According to PBEsol, Mg3BN3 (magnesium boron nitride) [P4/mmm] (-1.2% axial strain in the [001] direction) has an energy relative to the unstrained cell of 1.281 meV/atom and a uniaxial stress, positive in tension of -3.081 GPa. At the PET-OMAD-S (machine-learned potential) level, Cd4S2SeTe [R3m] (+1.5% uniaxial strain along [1-100]) shows an energy relative to the unstrained cell of 0.797 meV/atom and a uniaxial stress, positive in tension of 0.628 GPa. At the PET-OMat-S (machine-learned potential) level, TiPdGe [P-62m] (-1% axial strain in the [11-20] direction) shows an energy relative to the unstrained cell of 0.650 meV/atom and a uniaxial stress, positive in tension of -1.250 GPa. At the optPBE-vdW level, rock-salt magnesia (-1% axial strain in the [001] direction) shows an energy relative to the unstrained cell of 0.810 meV/atom and a uniaxial stress, positive in tension of -2.564 GPa. At the LDA level, SiP (silicon phosphide) [P-3m1] (+1% biaxial strain in (0001), no Poisson relaxation) shows an energy relative to the unstrained cell of 2.550 meV/atom and a mean in-plane stress, positive in tension of 2.044 GPa. According to MACE-MPA-0 (machine-learned potential), GeSi3 [I-42d] (+3% axial strain in the [100] direction) has an energy relative to the unstrained cell of 5.038 meV/atom and a uniaxial stress, positive in tension of 2.639 GPa. According to rVV10, TaPtSe3Te [Cm] (-3.6% biaxial strain in (100), no Poisson relaxation) has an energy relative to the unstrained cell of 29.28 meV/atom and a mean in-plane stress, positive in tension of -5.862 GPa. According to HSE06, Hg3ZnSe4 [R3m] ((11-20) in-plane biaxial strain of +1%) has an energy relative to the unstrained cell of 1.570 meV/atom and a mean in-plane stress, positive in tension of 0.888 GPa. According to r2SCAN, SnSi7 [P-4m2] ((001) in-plane biaxial strain of +1%) has an energy relative to the unstrained cell of 2.171 meV/atom and a mean in-plane stress, positive in tension of 1.584 GPa. At the r2SCAN-L level, 2H-silicon carbide [P6_3mc] (+2.4% biaxial strain in (11-20), no Poisson relaxation) shows an energy relative to the unstrained cell of 20.11 meV/atom and a mean in-plane stress, positive in tension of 12.72 GPa. According to PET-MAD-S 1.6 (machine-learned potential), Cu2CdPbS2Se2 [C2] (under +3.6% shear between [010] and [100]) has an energy relative to the unstrained cell of 2.567 meV/atom and a shear stress of 0.965 GPa. At the MACE-MPA-0 (machine-learned potential) level, Ba3As2P4N8O6 [P-1] (+2.4% axial strain in the [001] direction) shows an energy relative to the unstrained cell of 3.315 meV/atom and a uniaxial stress, positive in tension of 3.114 GPa. At the optB86b-vdW level, hexagonal perovskite barium nickelate ((10-10) in-plane biaxial strain of +0.75%) shows an energy relative to the unstrained cell of 0.740 meV/atom and a mean in-plane stress, positive in tension of 1.587 GPa. At the MACE-MPA-0 (machine-learned potential) level, GaAl3N2P2 [P3m1] ((0001) in-plane biaxial strain of +1.5%) shows an energy relative to the unstrained cell of 3.598 meV/atom and a mean in-plane stress, positive in tension of 2.418 GPa. At the r2SCAN level, GeSi7 [P-4m2] (-1.5% axial strain in the [001] direction) shows an energy relative to the unstrained cell of 1.896 meV/atom and a uniaxial stress, positive in tension of -1.935 GPa. At the PET-OMat-S (machine-learned potential) level, Cd4MgZnSe5Te [Cm] (-1% biaxial strain in the (001) plane) shows an energy relative to the unstrained cell of 1.145 meV/atom and a mean in-plane stress, positive in tension of -0.628 GPa.